## Mo₄S₇Se (P3m1), at p = 4 GPa
HSE06@PBE results
computed bandgap energy: 0.9 eV